electron-induced ionization and fragmentation of an isolated Cu(O2CH) molecule into atomic copper and a rearranged O2CH⁺ ion (2 outgoing electrons) | ωB97M-V//ωB97X-D3(BJ) (remark: not checked against measurements) | thermochemical threshold at 0 K 11.13 eV
reaction AsH(CH=CH2)(g) + e⁻ → AsH⁻(g) + C2H3(g) | CCSD(T)//ωB97X-D3(BJ) (remark: not checked against measurements) | thermochemical threshold at 0 K 1.91 eV
gas-phase ion-pair formation e⁻ + SiCl4(PMe3) → SiCl3(PMe3)⁺ + Cl⁻ + e⁻ | B2GP-PLYP-D3(BJ)//ωB97X-D3(BJ) (remark: not checked against measurements) | thermochemical threshold at 0 K 5.37 eV
gas-phase DEA channel Zr(OH)3 + e⁻ → Zr(OH)2 + OH⁻ | ωB97M-V//ωB97X-D3(BJ) (remark: not checked against measurements; a ground state's spin is unsure) | thermochemical threshold at 0 K 4.04 eV
polar dissociation of an isolated SeOF3 molecule to SeOF2⁺ and F⁻ by electron impact | PBE0-D3(BJ)//ωB97X-D3(BJ) (remark: not checked against measurements) | thermochemical threshold at 0 K 9.46 eV
gas-phase DEA channel Si(GeH3)Cl3 + e⁻ → SiCl3 + GeH3⁻ | PBE0-D3(BJ)//ωB97X-D3(BJ) (remark: not checked against measurements) | thermochemical threshold at 0 K 1.51 eV
Ru(NH2) + F⁻ channel of DEA to gaseous RuF(NH2) | ωB97M-V//ωB97X-D3(BJ) (remark: not checked against measurements) | thermochemical threshold at 0 K 1.60 eV
gas-phase dissociative electron attachment e⁻ + MoCpF2 → MoF2⁻ + Cp | B2GP-PLYP-D3(BJ)//ωB97X-D3(BJ) (remark: not checked against measurements; a ground state's spin is unsure) | thermochemical threshold at 0 K 2.33 eV
the gas-phase dissociative ionization e⁻ + IrCp(CO)(OH2) → IrCp(CO)⁺ + H2O + 2 e⁻ | r2SCAN-D4//ωB97X-D3(BJ) (remark: not checked against measurements) | thermochemical threshold at 0 K 7.84 eV
reaction SnCl2Br(g) + e⁻ → SnClBr⁻(g) + Cl(g) | ωB97M-V//ωB97X-D3(BJ) (remark: not checked against measurements) | thermochemical threshold at 0 K 0.24 eV
AlI⁺ formation from gas-phase AlClI (e⁻ + AlClI → AlI⁺ + Cl + 2e⁻) | PBE0-D3(BJ)//ωB97X-D3(BJ) (remark: not checked against measurements) | thermochemical threshold at 0 K 11.82 eV
polar dissociation of an isolated GaCl(PH3) molecule to Ga(PH3)⁺ and Cl⁻ by electron impact | CCSD(T)//ωB97X-D3(BJ) (remark: not checked against measurements) | thermochemical threshold at 0 K 6.49 eV
the gas-phase dissociative electron attachment e⁻ + SiF(NMe2) → Si(NMe2)⁻ + F | B2GP-PLYP-D3(BJ)//ωB97X-D3(BJ) (remark: not checked against measurements; a ground state's spin is unsure) | thermochemical threshold at 0 K 6.21 eV
gas-phase electron-impact dissociative ionization ScI2 + e⁻ → I⁺ + ScI + 2e⁻ | CCSD(T)//ωB97X-D3(BJ) (remark: not checked against measurements; includes a large, rough spin-orbit shift; a ground state's spin is unsure) | thermochemical threshold at 0 K 13.90 eV
gas-phase dissociative electron attachment e⁻ + tBuOH → tBu⁻ + OH, parent molecule: tert-butanol | r2SCAN-D4//ωB97X-D3(BJ) (remark: not checked against measurements) | thermochemical threshold at 0 K 3.95 eV
the gas-phase dissociative ionization e⁻ + Ga(NH2) → Ga + NH2⁺ + 2 e⁻ | B2GP-PLYP-D3(BJ)//ωB97X-D3(BJ) (remark: not checked against measurements) | thermochemical threshold at 0 K 14.77 eV
gas-phase ion-pair formation e⁻ + Zr(CF3)(OMe)3 → Zr(OMe)3⁺ + CF3⁻ + e⁻ | ωB97M-V//ωB97X-D3(BJ) (remark: not checked against measurements) | thermochemical threshold at 0 K 7.37 eV
polar dissociation of an isolated RhF(CO)3 molecule to Rh(CO)3⁺ and F⁻ by electron impact | CCSD(T)//ωB97X-D3(BJ) (remark: not checked against measurements) | thermochemical threshold at 0 K 8.43 eV
reaction InH2I(g) + e⁻ → InH2⁻(g) + I(g) | B2GP-PLYP-D3(BJ)//ωB97X-D3(BJ) (remark: not checked against measurements) | thermochemical threshold at 0 K 1.78 eV
reaction SiCl(OSiH3)(g) + e⁻ → SiCl⁺(g) + SiH3O(g) + 2e⁻ | ωB97M-V//ωB97X-D3(BJ) (remark: not checked against measurements) | thermochemical threshold at 0 K 12.64 eV
the gas-phase dissociative ionization e⁻ + SnMeI3 → SnI3 + CH3⁺ + 2 e⁻ | B2GP-PLYP-D3(BJ)//ωB97X-D3(BJ) (remark: not checked against measurements) | thermochemical threshold at 0 K 12.32 eV
the gas-phase dissociative electron attachment e⁻ + Sb(CF3)Cl2 → SbCl2 + CF3⁻ | r2SCAN-D4//ωB97X-D3(BJ) (remark: not checked against measurements) | thermochemical threshold at 0 K 0.59 eV
Te(OH)2 + O⁻ channel of DEA to gaseous TeO(OH)2 | r2SCAN-D4//ωB97X-D3(BJ) (remark: not checked against measurements) | thermochemical threshold at 0 K 2.84 eV
gas-phase electron-impact dissociative ionization ZrCl2Br2 + e⁻ → Cl⁺ + ZrClBr2 + 2e⁻ | PBE0-D3(BJ)//ωB97X-D3(BJ) (remark: not checked against measurements) | thermochemical threshold at 0 K 17.83 eV
EI fragmentation pathway CaCl + e⁻ → Ca⁺ + Cl + 2e⁻ (gas phase) | ωB97M-V//ωB97X-D3(BJ) (remark: not checked against measurements) | thermochemical threshold at 0 K 10.21 eV
Co(CO)3⁺ formation from gas-phase CoF(CO)3 (e⁻ + CoF(CO)3 → Co(CO)3⁺ + F + 2e⁻) | PBE0-D3(BJ)//ωB97X-D3(BJ) (remark: not checked against measurements; a ground state's spin is unsure) | thermochemical threshold at 0 K 11.33 eV
dissociative electron ionisation of isolated VH3 to VH2⁺ + H + 2e⁻ (cation rearranged) | r2SCAN-D4//ωB97X-D3(BJ) (remark: not checked against measurements) | thermochemical threshold at 0 K 9.25 eV
reaction Ge(SH)4(g) + e⁻ → Ge(SH)3⁺(g) + SH(g) + 2e⁻ | ωB97M-V//ωB97X-D3(BJ) (remark: not checked against measurements) | thermochemical threshold at 0 K 10.06 eV
the gas-phase dissociative ionization e⁻ + SnH2Me → SnH2⁺ (as loosely held pieces) + CH3 + 2 e⁻ | r2SCAN-D4//ωB97X-D3(BJ) (remark: not checked against measurements) | thermochemical threshold at 0 K 9.51 eV
SbCl + Cl⁻ channel of DEA to gaseous SbCl2 | CCSD(T)//ωB97X-D3(BJ) (remark: not checked against measurements) | thermochemical threshold at 0 K -0.38 eV
gas-phase DEA channel CuF(NH2) + e⁻ → CuF + NH2⁻ | ωB97M-V//ωB97X-D3(BJ) (remark: not checked against measurements; the double hybrid and the other functionals disagree) | thermochemical threshold at 0 K 1.91 eV
gas-phase dissociative electron attachment e⁻ + Si(vinyl)F3 → Si(vinyl)F2⁻ + F | r2SCAN-D4//ωB97X-D3(BJ) (remark: not checked against measurements) | thermochemical threshold at 0 K 5.30 eV